TaN, (11-20)-oriented film, slab thickness of about 7 Å | HSE06 (remark: doubtful: this k-mesh is coarse for a metal) | work function: 4.57 eV